DFT results

[r2SCAN ΔSCF on r2SCAN+rVV10 geometries] OH-terminated α-cristobalite SiO2(101) bearing 4.9 single Si–OH groups per square nanometer, N atom (in C16H41N4Nb; bonded to C and Nb) of reacted Nb(NtBu)(NEt2)3 (turned into C16H41N4Nb (with H2 from the slab, on O)), areal coverage of 0.61 per square nanometer (remark: its lab check passed, but had no case like this; other products may be lower): N 1s XPS binding energy referred to the vacuum level of the surface before adsorption and calibrated to a single measured peak = 403.07 eV
[PBE0-D3(BJ)] gaseous SiH2(OH2): dipole moment = 4.26 D, ε_HOMO = -5.73 eV, computed HOMO-LUMO energy gap = 4.31 eV, ZPVE = 104.1 kJ mol⁻¹, standard absolute molar entropy, 298 K = 276 J/(mol K), harmonic wavenumber of the strongest infrared band = 1985 1/cm